DFT results

formula  space group  theory  static dielectric constant ε_0
RbAuSe  Cmcm  DFT (PBEsol)  9